Simulation summary

Task: estimate the HSE06 with spin–orbit coupling result for holes in the valence band of ordered Hg0.5Cd0.5Te (space group R3m).
Answer: Seebeck coefficient S at T = 600 K and doping concentration 1e+18 cm⁻³ 257 uV/K, Seebeck coefficient S at T = 600 K and doping concentration 1e+19 cm⁻³ 336 uV/K, Seebeck coefficient S at T = 600 K and doping concentration 1e+20 cm⁻³ 160 uV/K and Seebeck coefficient S at T = 600 K and doping concentration 1e+21 cm⁻³ 50 uV/K

Task: estimate the HSE06 with spin–orbit coupling result for electrons in defect chalcopyrite ZnGa2Te4 (space group I-4).
Answer: Seebeck coefficient S at T = 600 K and doping concentration 1e+18 cm⁻³ -561 uV/K, Seebeck coefficient S at T = 600 K and doping concentration 1e+19 cm⁻³ -367 uV/K, Seebeck coefficient S at T = 600 K and doping concentration 1e+20 cm⁻³ -196 uV/K and Seebeck coefficient S at T = 600 K and doping concentration 1e+21 cm⁻³ -79 uV/K

Q: What does HSE06 with spin–orbit coupling give for holes in the valence band of Mg2CdSeS2 (space group Cmc21)?
A: The Seebeck coefficient S at T = 600 K and doping concentration 1e+18 cm⁻³ is 720 uV/K, the Seebeck coefficient S at T = 600 K and doping concentration 1e+19 cm⁻³ is 522 uV/K, the Seebeck coefficient S at T = 600 K and doping concentration 1e+20 cm⁻³ is 327 uV/K and the Seebeck coefficient S at T = 600 K and doping concentration 1e+21 cm⁻³ is 154 uV/K.

Q: What does r2SCAN with spin–orbit coupling give for holes in the valence band of Li2ZnSn (space group Fm-3m) (remark: The undoped crystal's own electrons and holes change the coefficient by 10 μV/K or more up to 10²¹ per cm³ at 300 K, up to 10²¹ at 600 K and up to 10²¹ at 900 K, and the second set's often at heavier doping and lower temperature too. Those values hang on the overlap, and on giving electrons and holes the same relaxation time. r2SCAN can close a real gap. HSE06 gives these bands no gap)?
A: The Seebeck coefficient S at T = 600 K and doping concentration 1e+18 cm⁻³ is 5 uV/K, the Seebeck coefficient S at T = 600 K and doping concentration 1e+19 cm⁻³ is 5 uV/K, the Seebeck coefficient S at T = 600 K and doping concentration 1e+20 cm⁻³ is 5 uV/K and the Seebeck coefficient S at T = 600 K and doping concentration 1e+21 cm⁻³ is 5 uV/K.